Calculated properties

Q: What does PBEsol give for monoclinic Ga2Li2S3Se (C2) (+6.75% shear strain between [001] and [010])?
A: The wavenumber of the lowest-lying optical phonon at the Brillouin zone centre (negative if imaginary) is 89.35 cm⁻¹, the one-third of the trace of the high-frequency dielectric tensor is 5.324 and the direction-averaged n(0) is 2.307.

Q: What does EV93 give for cubic Cl6RbV (F-43m) (remark: doubtful)?
A: The hole effective mass mh* harmonically averaged over directions is 2.459 m_0.

Task: estimate the MVS result for In3Al2As5 (Imm2).
Answer: hole effective mass mh* harmonically averaged over directions 0.269 m_0

Q: What does r2SCAN give for tetragonal AlCu2InS4 (I-42m)?
A: The hole effective mass mh* harmonically averaged over directions is 0.529 m_0.